Simulation summary

Ca3CuO4 in Pmmm was studied in HSE, where its computed band gap E$_g$ equals 3.06 eV. Mo3As5 in Pm was studied in r2SCAN+rVV10, where its formation energy from the elements equals -0.25 eV atom⁻¹. ScCoCuF$_7$ in C222$_1$, orthorhombic was studied in r2SCAN+U, where its formation energy from the elements equals -2.93 eV atom⁻¹. Within r²SCAN, CoMn$_4$SiB$_2$ in C2/m, monoclinic is found to have a mean atomic volume of 10.1 Å³ per atom. AlBO3 in C2/c was studied in derived from r2SCAN and from diffusion Monte Carlo on cohesion (with LDA's fixed nodes), where its DMC atomization energy per unit volume equals 0.863 eV/Å³. BiVO4 in Ama2 was studied in G0W0@r2SCAN (with r2SCAN's spin-orbit coupling added), where its smallest direct bandgap in single-shot GW (G₀W₀) with spin–orbit effects equals 3.87 eV and its computed G₀W₀+SOC gap difference E$_g$(direct) − E$_g$(fundamental) equals 0.21 eV. Within r²SCAN, Nb2SiO5 in P63/mmc is found to have a formation energy from the elements of -2.40 eV atom⁻¹. Within r2SCAN+rVV10, WTiLa$_2$S$_6$ in P2$_1$, monoclinic is found to have a mean atomic volume of 19.8 Å³ per atom.